Simulation summary

Formula, Symmetry, Method, Result
rhombohedral LiFe₂IO₆, R3, HISS, magnetization M 0.00 Bohr magnetons per atom
rhombohedral PbCd₅Te₅S, R3, DFT-PBEsol, cell volume per atom 33.6 A^3/atom
hexagonal Ti₂CP, P6₃/mmc, LAK, E_form -1.05 eV per atom
hexagonal Ti₄AlAsN₂, P6̄m2, DFT-PBEsol, calculated bandgap energy 0.00 eV
tetragonal Y₃AgZn₂, P4/mmm, HISS, calculated bandgap energy 0.00 eV
tetragonal LuSbSe, I4/mmm, DFT (LDA), cell volume per atom 23.2 A^3/atom
Rh3Cu, P4/mmm, DFT (r2SCAN), DOS near EF (about ±0.2 eV) 0.978 states/eV per atom; arithmetic mean of the Voigt and Reuss shear moduli 118.8 GPa; E_VRH 306.0 GPa; elastic stiffness constant C11 421.1 GPa; elastic stiffness constant C12 132.4 GPa; elastic stiffness constant C13 190.6 GPa
monoclinic PtAl₆, C2/m, EAM (force field), arithmetic mean of the Voigt and Reuss shear moduli 40.45 GPa; E_VRH 106.8 GPa; polycrystalline Poisson's ratio ν (Hill average) 0.321; polycrystalline longitudinal sound velocity 5.345 km s⁻¹; transverse elastic wave velocity in the polycrystal 2.746 km s⁻¹; Debye temperature from elastic wave velocities 365.0 K